formula & symmetry & case & theory & remark & volume per atom [Å³ per atom] \\
\hline
Mg6NiPd4Pt & #139 & -1.6% uniaxial strain along [001] & MACE-MPA-0 (machine-learned potential) & doubtful: it relaxed to a cell whose proportions differ from the given one's by over 8% & 16 \\
Pb3SSnTe3 & #160 & - & PBEsol & - & 31 \\
NScZnZr2 & #123 & - & HSE06 & - & 17 \\
BrClSr & #166 & - & r2SCAN & - & 31 \\
ordered CdS0.75Te0.25 & #8 & - & HSEsol+SOC & - & 27 \\
Ag6In3Nb2Ta & #65 & - & PBEsol & - & 18 \\
ordered Sr0.5Ca1.5P & #166 & - & r²SCAN+rVV10 & - & 36 \\
AsB4NP2 & #8 & - & GFN1-xTB (tight binding) & - & 11 \\